First-principles data

formula & symmetry & theory & result \\
\hline
In$_2$BiTe & R-3m & r2SCAN meta-GGA & E$_{form}$ -0.19 eV atom⁻¹ \\
Lu$_7$Pd$_2$Te$_2$ & Imm2 & r2SCAN+rVV10 & net magnetic moment μ 0.00 μ_B/atom \\
ThPtSn & F-43m & HSE06 hybrid DFT & calculated electronic band gap 1.06 eV \\
YRe$_2$SiC & Pnma & GGA-PBEsol & net magnetic moment μ 0.00 μ_B/atom \\